Simulation summary

Calculations on ordered Sr0.5Ca0.5SnO3 in Fm-3m (pressurized to 2.5 GPa) with revTPSS yield an electron effective mass of 0.21 mₑ.
Calculations on MnFeAuAl in F-43m (on the lattice of MnFeNiAl) with MACE-MPA-0 (machine-learned potential) yield a GH of 72.26 GPa, a modulus of elasticity (Hill average) of 200.7 GPa, an elastic tensor component C11 of 331.5 GPa, an elastic tensor component C12 of 285.2 GPa, an elastic tensor component C44 of 147.4 GPa and a ν_VRH of 0.389.
Calculations on Sn5ZnSe6 in R3 with PET-MAD-S 1.6 (machine-learned potential) (remark: without LO-TO splitting) yield a highest phonon wavenumber at q = 0 (without LO–TO splitting) of 164 cm-1.
Calculations on Hf2Ti3N5 in I4/mmm (+1.2% uniaxial strain along [001]) with PET-OMat-S (machine-learned potential) yield a strain energy of 2.103 meV atom⁻¹ and an axial stress under uniaxial loading (tensile positive) of 5.082 GPa.
Calculations on Al3PAs2 in P3m1 with PBE+D3(BJ) yield a lowest Γ-point phonon frequency excluding acoustic modes (imaginary reported as negative) of 67.31 cm-1.
With MACE-MPA-0 (machine-learned potential), we obtain for NiCoS2 in P-3m1 an elastic tensor component C44 of 7.89 GPa, a ν_VRH of 0.433, an aggregate compressional wave velocity VP of 4.863 km/s, a transverse elastic wave velocity in the polycrystal of 1.676 km/s and a Debye temperature from elastic constants of 240.8 K.
Calculations on Zr2RhAuSn2 in R3m with DFT (PBE) yield a theoretical VBM–CBM gap of 1.0 eV.
With PBE0, we obtain for rhombohedral BaTiO3 in R3m (-4.5% strain along the [0001] axis, no transverse cell relaxation) a theoretical VBM–CBM gap of 4.0 eV. In the lab, unstrained BaTiO3 (P4mm) shows a band gap of 3.1 eV (bulk).